Computed values

formula  symmetry  system  measured  theory  remark  result
kesterite Ag2ZnSnTe4  -  -  -  r2SCAN+rVV10  -  κ_L along the highest-κ direction at 300 K (r2SCAN, BTE) 1.48 W/m·K
tetragonal TcFe5  P4/mmm  -  -  r²SCAN  -  modulus of rigidity (G) 80 GPa; tensile modulus 209 GPa
orthorhombic Ba2ThSe4  Pbam  -  -  r2SCAN+rVV10  -  net magnetic moment μ 0.00 μB per atom
tetragonal MgPt5Be4  P4/mmm  -  -  r²SCAN  -  crystal density 14.14 g cm⁻³; decomposition energy (negative if stable) -5 meV per atom; energy of cohesion 5.35 eV atom⁻¹; N(E_F) 0.13 per eV per atom
Mg2SnGeN4  Pc  temperature: 300  -  Boltzmann equation in r2SCAN  -  BTE-calculated mean phonon thermal conductivity κ_ph at 300 K using the r²SCAN functional 45.00 W/m·K; lattice thermal conductivity along the least conductive direction at 300 K (BTE, r2SCAN) 41.78 W/m·K; κ_L anisotropy (max/min) at 300 K from the r²SCAN phonon BTE 1.15; r2SCAN BTE mode-averaged phonon linewidth normalized by frequency at 300 K 0.42 %; coherence fraction κ_C/(κ_P + κ_C) at 300 K from r2SCAN BTE calculations 0.28 %
rhombohedral Pt2Te3  R-3m  start: r²SCAN  -  G₀W₀@r2SCAN  -  τ_e at 2 eV (G₀W₀) 5.3 fs; electron inelastic mean free path λ at 2 eV in the G0W0 approximation 1.6 nm; G0W0 quasiparticle lifetime of holes 2 eV below the Fermi level 8.1 fs; hole IMFP at 2 eV (G0W0) 2.7 nm; electron inelastic mean free path λ at 5 eV in the G0W0 approximation 1.3 nm
orthorhombic LiHgI3  Cmc21  -  -  Boltzmann equation in r2SCAN+rVV10  -  r2SCAN BTE mode-averaged phonon linewidth normalized by frequency at 300 K 18.76 %
monoclinic BaBS3 (111)  P21/c  -  -  r²SCAN  -  surface energy 0.35 J m-2
SrRhAs2  Cmcm  -  -  r²SCAN  -  theoretical band-gap energy 0.00 eV
rhombohedral Sc3AlO6  R-3  -  -  r2SCAN0  -  low-frequency dielectric constant 11.9
orthorhombic Zr3Rh5 (113)  Cmcm  -  -  r²SCAN  -  surface energy 2.09 J m-2
tetragonal BaHfN2  P4/nmm  -  -  r²SCAN  -  V/N 18.0 Å^3/atom
Cs5Bi2Sb2  C2/m  -  -  r2SCAN+rVV10, from the Fermi surface  -  average plasma frequency 1.11 eV
rhombohedral ScIn3S6  R3  -  -  r2SCAN+rVV10  -  κ_L along a at 300 K (BTE, r2SCAN) 2.83 W/m·K; lattice contribution to the thermal conductivity along b at 300 K (Boltzmann transport, r2SCAN meta-GGA) 2.83 W/m·K; κ_L,c(300 K) from DFT (r2SCAN) + phonon BTE 3.36 W/m·K; phonon MFP at 50% of cumulative κ_L at 300 K from the Boltzmann transport equation with r2SCAN 62.2 nm; isotopically pure average lattice thermal conductivity at 300 K (r2SCAN, BTE) 3.01 W/m·K; four-phonon scattering fraction for heat-carrying modes at 300 K from the Boltzmann transport equation with r2SCAN 7.0 %
orthorhombic Ti4BeN2 (131)  Cmcm  -  -  r²SCAN  -  surface energy 2.42 J m-2
orthorhombic YCoAl2  Cmcm  -  -  phonons alone in r2SCAN, at 300 K  -  electron λ_mfp (300 K, r2SCAN, any SOC correction applied) 4.0 nm; resistivity due to electron-phonon scattering at 300 K 36.10 μΩ-cm
tetragonal AgZn2InTe4  I-42m  -  -  AMSET without the carriers' screening of phonons (r2SCAN's bands fitted to HSE06's, with spin-orbit coupling)  -  AMSET-predicted Seebeck coefficient α at 600 K for 10¹⁹ cm⁻³ electron doping -131 μV/K; Fröhlich scattering rate for electrons in the pristine material at 600 K 40.5 per ps; ratio of POP to total scattering rate for electrons in the pristine crystal at T = 600 K 94 %
TaNi6In  P4/mmm  -  -  r²SCAN  -  intermediate-to-maximum principal plasma frequency ratio 1; solar absorptance α_s (flat surface) 35 %; luminous transmittance in daylight (10 nm film) 18 %; negative of the ratio of the real to the imaginary part of the permittivity at 633 nm 0.41; reflectance at 633 nm 68 %; variation of reflectance R with polarisation at 633 nm 5 points
Mn8Ir  I4/mmm  -  -  r2SCAN+DMFT at 600 K with a fixed double counting, paramagnetic, with an assumed rate for phonons  -  DMFT-calculated specific electrical resistance at 600 K 140 μΩ-cm; thermopower at 600 K from DMFT -1 μV/K
orthorhombic Ca3La3Pt4  Amm2  -  -  Ziman's formula (on r2SCAN's electron-phonon coupling, with PBEsol's spin-orbit correction)  -  phonon-limited TCR at 300 K 0.342 % per K
orthorhombic Ta2Ge  Pnma  -  Ta2Ge (phase not stated): superconducting temperature 1.6 K  Eliashberg theory (on r2SCAN's linear response, with PBEsol's spin-orbit correction)  -  r2SCAN electronic specific heat coefficient γ, including any spin-orbit correction 2.55 mJ/(mol K²); anisotropic Eliashberg T_c (r2SCAN, with any spin-orbit correction) 0.0 K; electron-phonon interaction constant λ 0.28; T_c (isotropic Migdal–Eliashberg) 0.0 K; λ⟨ω²⟩ (r2SCAN, with any SOC correction) 81 meV²; logarithmic moment ω_log of the Eliashberg spectral function at the r2SCAN level, after any spin-orbit correction 14.6 meV
tetragonal Ba7Bi3O2  I4/mmm  -  -  r2SCAN+rVV10  -  K_0 38 GPa
SrSbO2Cl  Cmcm  -  -  r2SCAN+rVV10  -  net magnetic moment μ 0.00 μB per atom
beta-brass (CuZn)  Pm-3m  -  -  r²SCAN  -  net magnetic moment μ 0.00 μB per atom
orthorhombic HoFeCo (031)  Imma  -  -  r²SCAN  -  surface energy 1.79 J m-2
cubic Sc6ZrS8 (100)  Fm-3m  -  -  r²SCAN  -  surface energy 0.64 J m-2
tetragonal MgTiIn2 (212)  P4/mmm  -  -  r2SCAN+rVV10  -  surface energy 1.22 J m-2
SrCu9Zn2  I41/amd  -  -  r2SCAN, for the best-conducting or the mean polarisation  above a zero of ε1 at 7.17 eV that is too damped to count  energy of the first plasmon for the polarisation of highest conductivity or averaged over polarisations 10.51 eV
tetragonal ordered Hf0.5Zr0.5TiSb  I4mm  -  -  GGA-PBEsol  -  modulus of rigidity (G) 50 GPa; tensile modulus 133 GPa
tetragonal CuIn3Sb2Te2  P-4m2  -  -  r2SCANh  -  formation energy from the elements -0.35 eV atom⁻¹
monoclinic Na2(O2)Br  C2/c  -  -  r2SCAN+rVV10  -  crystal density 2.91 g cm⁻³; decomposition energy (negative if stable) 9 meV per atom; energy of cohesion 3.14 eV atom⁻¹
L12-ordered Fe3Pt (111)  -  -  -  r²SCAN  -  work function φ 4.87 eV